When In1 Ni6 Sc8 Sn1 (P2/m) is calculated with r2SCAN, the density is 5.682 g/cm³, the mean distance to the nearest neighbour is 2.702 Å, the β of the conventional cell is 109.6 °, the mean distance from In to its 14 nearest neighbours is 3.036 Å and the mean distance from Sn to its 14 nearest neighbours is 3.044 Å.
When In2Ga2B4As5P3 (P1) is calculated with PBEsol, the density is 5.117 g/cm³, the mean distance to the nearest neighbour is 2.139 Å, the lattice constant a is 6.328 Å, the lattice constant b is 7.272 Å, the lattice constant c is 7.495 Å and the mean distance from As to its nearest neighbour is 2.109 Å.
We ran r2SCAN on Al1 Ga1 Ni12 Ti2 (I4/mmm) and found that its density is 8.330 g/cm³, its mean distance to the nearest neighbour is 2.494 Å, its lattice constant a is 5.047 Å, its lattice constant c is 14.04 Å, its mean distance from Ga to its 12 nearest neighbours is 2.501 Å and its mean distance from Al to its 12 nearest neighbours is 2.500 Å.
We ran PBEsol on Co1 Ga1 Os3 (Cm) and found that its density is 17.55 g/cm³, its mean distance to the nearest neighbour is 2.565 Å, its lattice constant a is 8.357 Å, its lattice constant b is 3.734 Å, its lattice constant c is 5.839 Å and its β of the conventional cell is 133.4 °.
When As1 Cu2 La1 P1 (Cmcm) is calculated with r2SCAN, the density is 6.913 g/cm³, the mean distance to the nearest neighbour is 2.529 Å, the lattice constant a is 5.642 Å, the lattice constant b is 11.29 Å, the lattice constant c is 5.609 Å and the mean distance from P to its 4 nearest neighbours is 2.343 Å.
When Ag2 Ba2 Hf1 S5 (P-1) is calculated with PBEsol, the density is 6.018 g/cm³, the mean distance to the nearest neighbour is 2.627 Å and the mean distance from Ag to its 4 nearest neighbours is 2.604 Å.
When Rb3KNa2Li2Te4 (Fmm2) is calculated with HSE06, the density is 3.451 g/cm³, the mean distance to the nearest neighbour is 3.243 Å, the lattice constant a is 10.12 Å, the lattice constant b is 10.12 Å, the lattice constant c is 16.27 Å and the mean distance from K to its 9 nearest neighbours is 3.716 Å.
We ran r²SCAN+rVV10 on S5 Te3 W4 (Cm) and found that its density is 8.409 g/cm³, its mean distance to the nearest neighbour is 2.479 Å, its lattice constant a is 27.36 Å, its lattice constant b is 3.301 Å, its lattice constant c is 5.661 Å and its β of the conventional cell is 99.12 °.